First-principles data

crystal; space group; system; functional; remark; result; experimental value
AlGaInP3(010) slab; Cm; 6.0 Å film; GGA-PBE; -; ionization potential 5.46 eV; -
face-centered cubic palladium(111) slab; -; 8.9 Å film; GGA-PBE; -; surface energy 1.36 J/m²; Pd (fcc, Fm-3m): mean surface energy = 2.1 J/m²
AlGaAg2O4; P-3m1; substitutional Ge impurity at the Ga site (GeGa), 1 in 4; MACE-MPA-0 (machine-learned potential); -; substitution energy 0.65 eV; -
TiTaAlC; P-3m1; neutral Ta vacancy, 32-atom cell, from the pure elements; r2SCAN meta-GGA; doubtful: it includes the strain energy of another functional's geometry; defect formation energy 3.87 eV; -
ZnO; -; (10-10) film, about 11 Å thick, with Cd for the outermost Zn; HSE06@PBE; -; calculated smallest direct gap 1.984 eV; -
YSc3Al2N6; C2; -; HSE06 hybrid DFT; doubtful: it includes the strain energy of another functional's geometry; energy of mixing from Sc2AlN3 and Y2AlN3 in the Immm structure 26.87 meV/atom; -
gallium(II) sulfide; -; nanosheet; revPBE+D3(BJ); -; ionization potential 6.17 eV; -
InI; Cmcm; (010) surface, 18.6 Å film; r2SCAN meta-GGA; -; surface energy 0.09 J/m²; -
NiPdSi2(001) slab; P21/m; 5.8 Å film; DFT-LDA; doubtful: it includes the strain energy of another functional's geometry; surface energy 2.15 J/m²; -
VMoC2; R-3m; (10-10) surface, 4.3 Å film; GGA-PBEsol; -; density of states within about 0.2 eV of the Fermi level 0.564 states/eV per atom; -
Li2ZnSi3; P3m1; -; MACE-MPA-0 (machine-learned potential); without LO-TO splitting; top optical phonon 328 cm⁻¹; -
In3P2As; I-4m2; -; SevenNet-l3i5 (machine-learned potential); -; elastic constant C44 34.43 GPa; -
hexagonal ReB2; P63/mmc; (10-10) surface, 10.0 Å film; GGA-PBEsol; -; work function 4.86 eV; -
NaCl-type barium sulfide; -; substitutional As impurity at the S site (AsS), 1 in 16; PET-OMat-S (machine-learned potential); -; substitution energy 2.84 eV; -
Ta2WTiSi4; Pmm2; neutral Ta-on-Ti antisite, 32-atom cell, from the pure elements; GGA-PBEsol; -; defect formation energy 0.49 eV; -
Hg2ZnTe3; C2; Ag substituting for Hg, 1 in 8; GGA-PBEsol; -; "calculated gap between filled and empty levels 0.000 eV; calculated widest gap near the Fermi level 0.354 eV"; -
Ta3NbC4; Pm-3m; V substituting for Nb, 1 in 4; DFT-LDA; doubtful: it includes the strain energy of another functional's geometry; substitution energy 0.53 eV; -
YNbO4; P21; -; PBE0@PBE; -; calculated band gap 5.27 eV; YNbO4 (C2/c): optical gap = 4.4 eV (luminescence excitation spectrum)
arsenic trisulfide; -; neutral S vacancy (VS) (site 2 of 2) in a sheet, 30-atom cell; GGA-PBEsol; -; ionization potential 5.80 eV; -
AlGa2PAs2(11-20) slab; P3m1; 7.9 Å film; GGA-PBEsol; -; surface energy 0.76 J/m²; -
MnS2; Fd-3m; (001) surface, 9.3 Å film; GGA-PBEsol; -; work function 5.58 eV; -
CrNbSe4; Pmn21; -; HSE06 hybrid DFT; -; net moment 0.48 μB per atom; -
IrRhCo2; Pmm2; -; GGA-PBE; -; volume 12.7 Å³ per atom; -
Sn2GeSi5; Amm2; -; GGA-PBEsol; -; "longitudinal speed of sound in a polycrystal 5.770 km/s; transverse speed of sound in a polycrystal 3.340 km/s; elastic Debye temperature 385.0 K"; -